With DFT (PBEsol), we obtain for tetragonal ScYN2 [P4/mmm] a volume of 13 Å³/atom.